Calculated properties

DFT-r2SCAN run on marcasite iron disulphide (space group Pnnm, No. 58), at T = 300 K finished: lattice heat conductivity = 58 W m⁻¹ K⁻¹, κ_lat without phonon-isotope scattering = 64 W m⁻¹ K⁻¹, κ_L at 100 nm grain size = 35 W m⁻¹ K⁻¹, lattice component of thermal diffusivity = 23 mm²/s, isochoric heat capacity per unit volume = 2.51 MJ/(m³ K), heat-capacity-weighted mean anharmonic linewidth relative to frequency (%) = 0.16 [measured: FeS2 (pyrite, Pa-3): thermal conductivity 37.9 W/(m K) (273 K)]
r2SCAN+rVV10 run on In2TeSe (space group P-6m2, No. 187), at T = 600 K finished: median velocity of phonons carrying heat along the worst-conducting direction = 1.0 km s⁻¹, median lifetime of heat-carrying phonons along the direction of lowest thermal conductivity = 36 ps